Calculated properties

| compound | symmetry | system | theory | calculated band gap [eV] |
|---|---|---|---|---|
| ordered W0.5Mo0.5Te2 | - | 2D sheet | DFT-LDA | 1.06 |
| AgIn | P4/mmm, #123 | (110)-plane biaxial strain: +3%, cell clamped out of plane | DFT (PBEsol) | 0.00 |
| LaYO3 | P3m1 | -1.2% biaxial strain in the (0001) plane | TPSS | 4.28 |
| TaTiCSi | R3m, #160 | - | DFT (PBEsol) | 0.00 |